Computed values

| crystal | space group | method | result |
|---|---|---|---|
| monoclinic CoLa4Cl5 | C2/m | r2SCAN+rVV10 | volume 25.7 Å³/atom |
| Dy3TmS6 | R-3 | r2SCAN+rVV10 | E_f -2.40 eV per atom |
| rhombohedral MnBi3Tl4S8 | R-3m | r2SCAN+rVV10 | m(Mn) 4.27 Bohr magnetons |
| monoclinic YLa2Rb3O6 | C2/m | DFT-r2SCAN | mean Rb Bader volume 24.6 Å³; mean La Bader volume 19.3 Å³; mean Y Bader volume 13.1 Å³; mean O Bader volume 16.8 Å³ |